r²SCAN predicts that CsTaWO6 (cesium tantalum tungsten oxide) (Imma) has a magnetic moment of 0.00 μB/atom.
HSE predicts that AgF (P63/mmc) has a theoretical band gap of 1.49 eV. In experiments on AgF (phase not stated), the band gap is 2.8 eV (single crystal, indirect).